Calculated properties

At the r2SCAN level, tetragonal MnIr<sub>3</sub> in #123 (+2.25% biaxial strain in the (110) plane, other dimensions held) (remark: not the ground state) shows a DOS near E<sub>F</sub> (about ±0.4 eV) of 0.979 states/eV per atom, a maximum zone-centre vibrational frequency of the computational cell of 220.3 cm^-1, a maximum atom-resolved spin moment of 3.639 μB, a strain energy of 28.48 meV atom⁻¹ and a direction-averaged in-plane stress σ<sub>ip</sub> (positive for tension) of 13.60 GPa.
According to BEEF-vdW, orthorhombic TaV<sub>2</sub>Pd<sub>2</sub> in #69 has a DOS near E<sub>F</sub> (about ±0.4 eV) of 1.024 states/eV per atom and an energy of mixing ΔE<sub>mix</sub> (reference states: Ta<sub>3</sub>Pd<sub>2</sub> and V<sub>3</sub>Pd<sub>2</sub>, both in space group I4/mmm) of 63.09 meV atom⁻¹.
At the LDA level, Hg4SnGe3S4 in P3m1 shows a DOS near E<sub>F</sub> (about ±0.4 eV) of 0.154 states/eV per atom.
At the vdW-DF-cx level, tetragonal CdHgSe<sub>2</sub> in #123 shows a DOS near E<sub>F</sub> (about ±0.4 eV) of 0.308 states/eV per atom and a maximum zone-centre vibrational frequency of the computational cell of 169.5 cm^-1.
According to HSE06+D3(BJ), trigonal NbSSe in #156 has a DOS near E<sub>F</sub> (about ±0.4 eV) of 0.596 states/eV per atom.
At the PBEsol level, tetragonal MoFe<sub>2</sub>ScN in #123 shows a DOS near E<sub>F</sub> (about ±0.4 eV) of 0.927 states/eV per atom and a maximum atom-resolved spin moment of 1.429 μB.
According to r2SCAN, trigonal TiTa<sub>2</sub>W<sub>3</sub>N<sub>6</sub> in #156 has a DOS near E<sub>F</sub> (about ±0.4 eV) of 0.355 states/eV per atom.
At the vdW-DF-C09 level, monoclinic TaAu<sub>4</sub> in #12 shows a DOS near E<sub>F</sub> (about ±0.4 eV) of 0.649 states/eV per atom.
According to r2SCAN+SOC, orthorhombic Zr<sub>2</sub>Ag in #71 has a DOS near E<sub>F</sub> (about ±0.4 eV) of 0.682 states/eV per atom.
At the r2SCAN level, orthorhombic ScHf<sub>4</sub>Ti in #38 shows a DOS near E<sub>F</sub> (about ±0.4 eV) of 0.828 states/eV per atom, a maximum zone-centre vibrational frequency of the computational cell of 230.3 cm^-1 and an energy of mixing ΔE<sub>mix</sub> (reference states: ScTi<sub>5</sub> and ScHf<sub>5</sub>, both in space group P-62m) of 16.50 meV atom⁻¹.
According to r2SCAN, tetragonal TaVRh<sub>2</sub> in #123 has a DOS near E<sub>F</sub> (about ±0.4 eV) of 0.939 states/eV per atom, a maximum zone-centre vibrational frequency of the computational cell of 254.9 cm^-1 and an energy of mixing ΔE<sub>mix</sub> (reference states: VRh and TaRh, both in space group P4/mmm) of -7.939 meV atom⁻¹.
At the r2SCAN level, Mg2PdAuAl in C2/c shows a DOS near E<sub>F</sub> (about ±0.4 eV) of 0.331 states/eV per atom and a maximum zone-centre vibrational frequency of the computational cell of 378.8 cm^-1.
At the LDA level, Cd3PbSe4 in Pm-3m shows a DOS near E<sub>F</sub> (about ±0.4 eV) of 0.166 states/eV per atom.
According to r2SCAN, tetragonal BaZn<sub>3</sub>Ga in #107 has a DOS near E<sub>F</sub> (about ±0.4 eV) of 0.524 states/eV per atom.
According to optB86b-vdW, L12 TiPd<sub>3</sub> in #221 has a DOS near E<sub>F</sub> (about ±0.4 eV) of 0.917 states/eV per atom.
According to LDA, rhombohedral FeRu<sub>2</sub>Al in #166 has a DOS near E<sub>F</sub> (about ±0.4 eV) of 0.811 states/eV per atom and a maximum atom-resolved spin moment of 2.639 μB.
At the r2SCAN+D3(BJ) level, monoclinic V<sub>3</sub>Zn<sub>6</sub>Al<sub>2</sub>Ga in #12 (at 4 GPa) shows a DOS near E<sub>F</sub> (about ±0.4 eV) of 0.313 states/eV per atom.
According to r2SCAN, trigonal TiNb<sub>2</sub>Ir<sub>9</sub> in #164 has a DOS near E<sub>F</sub> (about ±0.4 eV) of 0.448 states/eV per atom, an arithmetic mean of the Voigt and Reuss shear moduli of 214.6 GPa, an aggregate Young's modulus Y (VRH) of 530.5 GPa, a maximum zone-centre vibrational frequency of the computational cell of 248.2 cm^-1, an energy of mixing ΔE<sub>mix</sub> (reference states: TiIr<sub>3</sub> and NbIr<sub>3</sub>, both in space group Pm-3m) of -11.86 meV atom⁻¹ and a Hill-averaged Poisson ratio of 0.236.
At the TASK level, monoclinic Ta<sub>4</sub>Se<sub>3</sub>S<sub>5</sub> in #8 shows a DOS near E<sub>F</sub> (about ±0.4 eV) of 0.443 states/eV per atom.
At the PBEsol level, tetragonal VMnAs in #129 shows a DOS near E<sub>F</sub> (about ±0.4 eV) of 0.756 states/eV per atom and a maximum atom-resolved spin moment of 2.845 μB.
According to r2SCAN, Ti4NbV3Si4 in I-42m has a DOS near E<sub>F</sub> (about ±0.4 eV) of 0.561 states/eV per atom.
At the optB88-vdW level, CoRh2Ni3Zn6 in Immm shows a DOS near E<sub>F</sub> (about ±0.4 eV) of 0.559 states/eV per atom.
At the LDA level, tetragonal NbMo<sub>2</sub>W in #123 shows a DOS near E<sub>F</sub> (about ±0.4 eV) of 0.496 states/eV per atom and an energy of mixing ΔE<sub>mix</sub> (reference states: NbW<sub>3</sub> and NbMo<sub>3</sub>, both in space group P4/mmm) of -21.05 meV atom⁻¹.
At the N12 level, Sn5Ge4Pb3 in Cm shows a DOS near E<sub>F</sub> (about ±0.4 eV) of 0.229 states/eV per atom.
At the r2SCAN level, orthorhombic TaGa<sub>2</sub>Co in #22 shows a DOS near E<sub>F</sub> (about ±0.4 eV) of 0.658 states/eV per atom and a maximum zone-centre vibrational frequency of the computational cell of 267.1 cm^-1.
According to HISS, monoclinic NiWB<sub>2</sub> in #6 has a DOS near E<sub>F</sub> (about ±0.4 eV) of 0.258 states/eV per atom and a maximum zone-centre vibrational frequency of the computational cell of 773.7 cm^-1.
According to HSE06, monoclinic Ta<sub>2</sub>NbRu<sub>6</sub>Pt<sub>3</sub> in #12 (at 8 GPa) has a DOS near E<sub>F</sub> (about ±0.4 eV) of 0.459 states/eV per atom.
At the HSE12 level, monoclinic InGa<sub>4</sub>As<sub>2</sub>N<sub>2</sub>Sb in #8 shows a DOS near E<sub>F</sub> (about ±0.4 eV) of 0.052 states/eV per atom.
At the r2SCAN+SOC level, monoclinic Mg<sub>2</sub>TiPb in #12 shows a DOS near E<sub>F</sub> (about ±0.4 eV) of 0.626 states/eV per atom.
According to PBEsol, monoclinic Sc<sub>6</sub>Bi<sub>3</sub>SbTe<sub>2</sub> in #5 (remark: doubtful: it relaxed to a cell whose proportions differ from the given one's by over 8%) has a DOS near E<sub>F</sub> (about ±0.4 eV) of 0.465 states/eV per atom, a maximum zone-centre vibrational frequency of the computational cell of 215.8 cm^-1 and an energy of mixing ΔE<sub>mix</sub> (reference states: Sc<sub>3</sub>Sb<sub>2</sub>Te and Sc<sub>3</sub>Bi<sub>2</sub>Te, both in space group Immm) of -0.105 meV atom⁻¹.
According to PBEsol, tetragonal In<sub>2</sub>GaNSb<sub>2</sub> in #115 has a DOS near E<sub>F</sub> (about ±0.4 eV) of 0.285 states/eV per atom.
According to rVV10, orthorhombic Ta<sub>3</sub>W<sub>6</sub>NbMo<sub>2</sub> in #71 has a DOS near E<sub>F</sub> (about ±0.4 eV) of 0.492 states/eV per atom.